Computed values

| crystal | symmetry | system | theory | result |
|---|---|---|---|---|
| BeP2 | #15 | (11-1) facet | the study of adsorption in HSE06 (starting from r²SCAN's structures) | adsorption energy of O by HSE06 -0.25 eV; adsorption energy of S by HSE06 -0.02 eV; adsorption energy of O less that of S by HSE06 -0.22 eV |
| HfTa5C6 | C2/m | (10-1) surface | the study of adsorption in HSE06 (starting from r²SCAN's structures) | adsorption energy of O by HSE06 0.026 eV |
| VTi3C4 | #65 | (201) facet | the study of adsorption in HSE06 (starting from r²SCAN's structures) | adsorption energy of O by HSE06 0.369 eV |
| Al4CdAs4S | #160 | (11-20) facet | the study of adsorption in HSE06 (starting from r²SCAN's structures) | adsorption energy of O by HSE06 0.34 eV; adsorption energy of S by HSE06 -0.09 eV; adsorption energy of O less that of S by HSE06 0.43 eV |
| Ti8C4N | #166 | (01-12) facet | the study of adsorption in HSE06 (starting from r²SCAN's structures) | adsorption energy of O by HSE06 -3.662 eV |
| TaZr3C2N2 | #166 | (01-18) facet | the study of adsorption in HSE06 (starting from r²SCAN's structures) | adsorption energy of O by HSE06 -0.568 eV |
| Be2CaP2 | #164 | (10-11) facet | the study of adsorption in HSE06 (starting from r²SCAN's structures) | adsorption energy of O by HSE06 0.11 eV; adsorption energy of S by HSE06 -0.46 eV; adsorption energy of O less that of S by HSE06 0.57 eV |
| La10S19 | #86 | (001) facet | the study of adsorption in HSE06 (starting from r²SCAN+rVV10's structures) | adsorption energy of O by HSE06 1.32 eV; adsorption energy of S by HSE06 0.30 eV; adsorption energy of O less that of S by HSE06 1.02 eV |
| zincblende GaSb | #216 | (110) facet | the study of adsorption in HSE06 (starting from r²SCAN+rVV10's structures) | adsorption energy of O by HSE06 1.13 eV; adsorption energy of S by HSE06 -0.09 eV; adsorption energy of O less that of S by HSE06 1.219 eV |
| Hf3N2 | #71 | (001) facet | the study of adsorption in HSE06 (starting from r²SCAN's structures) | adsorption energy of O by HSE06 -2.72 eV |
| HfThN2 | #166 | (10-14) facet, slab: large | the study of adsorption in HSE06 (starting from r²SCAN's structures) | adsorption energy of O by HSE06 -1.936 eV |
| AgHf2N | #63 | (010) facet | the study of adsorption in HSE06 (starting from r²SCAN's structures) | adsorption energy of O by HSE06 -2.07 eV; adsorption energy of S by HSE06 -2.90 eV; adsorption energy of O less that of S by HSE06 0.83 eV |
| HfN | #194 | (10-10) facet | the study of adsorption in HSE06 (starting from r²SCAN's structures) | adsorption energy of O by HSE06 -2.523 eV |
| Sc2Te3 | #70 | (001) facet | the study of adsorption in HSE06 (starting from r²SCAN+rVV10's structures) | adsorption energy of O by HSE06 0.22 eV; adsorption energy of S by HSE06 -0.16 eV; adsorption energy of O less that of S by HSE06 0.38 eV |
| BeCdSn2P4 | I-4 | (100) surface | the study of adsorption in HSE06 (starting from r²SCAN's structures) | adsorption energy of O by HSE06 -0.84 eV; adsorption energy of S by HSE06 -0.78 eV; adsorption energy of O less that of S by HSE06 -0.07 eV |
| Cu2Ni3Tb | #191 | (10-10) facet | the study of adsorption in HSE06 (starting from r²SCAN's structures) | adsorption energy of O by HSE06 -1.97 eV; adsorption energy of N by HSE06 -0.88 eV; adsorption energy of N less that of O by HSE06 1.092 eV |
| RuCoNb | #194 | (11-20) facet | the study of adsorption in HSE06 (starting from r²SCAN's structures) | adsorption energy of O by HSE06 -1.975 eV |
| chalcopyrite BeSiAs2 | I-42d | (110) surface | the study of adsorption in HSE06 (starting from r²SCAN's structures) | adsorption energy of O by HSE06 0.07 eV; adsorption energy of S by HSE06 -0.18 eV; adsorption energy of O less that of S by HSE06 0.24 eV |
| Al2Co2Si | #164 | (0001) facet | the study of adsorption in HSE06 (starting from r²SCAN's structures) | adsorption energy of O by HSE06 -1.033 eV |
| CuY3Ge3 | #12 | (20-1) facet | the study of adsorption in HSE06 (starting from r²SCAN's structures) | adsorption energy of O by HSE06 -1.707 eV |
| ordered ZnTe0.5S0.5 | #8 | (010) facet | the study of adsorption in HSE06 (starting from r²SCAN+rVV10's structures) | adsorption energy of O by HSE06 2.12 eV; adsorption energy of S by HSE06 0.69 eV; adsorption energy of O less that of S by HSE06 1.43 eV |
| ordered Hg0.75Cd0.25Te | #215 | (100) facet | the study of adsorption in HSE06 (starting from r²SCAN+rVV10's structures) | adsorption energy of O by HSE06 2.29 eV; adsorption energy of S by HSE06 0.80 eV; adsorption energy of O less that of S by HSE06 1.48 eV |
| tetragonal WSi2 | I4/mmm | (001) surface | the study of adsorption in HSE06 (starting from r²SCAN's structures) | adsorption energy of O by HSE06 -0.287 eV |
| WSi | #129 | (001) facet | the study of adsorption in HSE06 (starting from r²SCAN's structures) | adsorption energy of O by HSE06 -0.333 eV |
| K2SiAs2 | #72 | (010) facet | the study of adsorption in HSE06 (starting from r²SCAN+rVV10's structures) | adsorption energy of O by HSE06 0.44 eV |
| TiCrC2 | P63/mmc | (10-10) surface | the study of adsorption in HSE06 (starting from r²SCAN's structures) | adsorption energy of O by HSE06 0.205 eV |
| TiSc4N5 | #139 | (001) facet | the study of adsorption in HSE06 (starting from r²SCAN's structures) | adsorption energy of O by HSE06 0.302 eV |
| BeBa2P2 | #72 | (010) facet | the study of adsorption in HSE06 (starting from r²SCAN's structures) | adsorption energy of O by HSE06 0.03 eV; adsorption energy of S by HSE06 -1.48 eV; adsorption energy of O less that of S by HSE06 1.51 eV |
| WTaB2 | #38 | (001) facet | the study of adsorption in HSE06 (starting from r²SCAN's structures) | adsorption energy of O by HSE06 -0.68 eV |
| CuPt-ordered GaAs0.5P0.5 | - | (11-20) facet | the study of adsorption in HSE06 (starting from r²SCAN+rVV10's structures) | adsorption energy of O by HSE06 0.88 eV; adsorption energy of S by HSE06 0.00 eV; adsorption energy of O less that of S by HSE06 0.88 eV |
| wurtzite-stannite MgCu2SiSe4 | - | (010) facet | the study of adsorption in HSE06 (starting from r²SCAN's structures) | adsorption energy of O by HSE06 1.08 eV; adsorption energy of S by HSE06 1.16 eV; adsorption energy of O less that of S by HSE06 -0.08 eV |
| NiNb2As | #11 | (100) facet | the study of adsorption in HSE06 (starting from r²SCAN's structures) | adsorption energy of O by HSE06 -1.678 eV |